First-principles data

formula & space group & system & method & remark & result \\
\hline
manganese(II) chloride & #164 & keeping the TiCl$_{2}$ lattice & LDA+U & - & net magnetic moment 1.67 μB/atom \\
BiSbSeTe$_{2}$ & - & isolated sheet & LDA & doubtful & electron affinity 4.41 eV \\